Q: What does r2SCAN give for the (211) RhThC₂ surface in Amm2?
A: The γ_surf is 1.60 J/m².

Task: estimate the HSE (25% exact exchange in Si, 33% in Ge) defect energies with mass action result for Ge_(1−x)Si_x (x = 1%) doped with 10^20.48 cm⁻³ Ga and grown at 750 °C.
Answer: log10 of the free hole concentration p in cm⁻³ 20.48

Task: estimate the HSE06 result for Al₂TeS₂ in Cc.
Answer: calculated minimum vertical gap between the valence and conduction bands 2.26 eV

Task: estimate the r2SCAN result for AlNiSi in F4̄3m.
Answer: ΔHf -0.53 eV per atom

Q: What does HSE06+D3 give for TaSBr in P3̄m1?
A: The calculated minimum vertical gap between the valence and conduction bands is 1.22 eV, the ρ is 8.32 g/cm^3 and the energy above the convex hull of competing phases is 104 meV atom⁻¹.

Task: estimate the VASP (PBEsol with hybrid band edges) result for ZnO grown in a hydrogen ambient (10^0 bar, 950 °C, anion share 0.85) with Li at a doping level of 10^16.5 cm⁻³ and given a post-growth anneal at 950 °C (remark: hydrogen from H2 or its compound with the anion, whichever gives it the lower chemical potential).
Answer: Fermi level at room temperature 0.473 eV, acceptor ionisation energy 0.400 eV, log10(compensating charge concentration [cm^-3]) 16.16, log10 of the solid solubility limit in atoms/cm³ 20.68 and chemical-potential supersaturation -0.830 eV

Task: estimate the r2SCAN+rVV10 result for the (100) surface of CsPt4P3 in P4/mmm.
Answer: work function 4.68 eV

Task: estimate the r2SCAN result for Ca3Mg4Ge4 in Immm.
Answer: volume 22.4 Å³/atom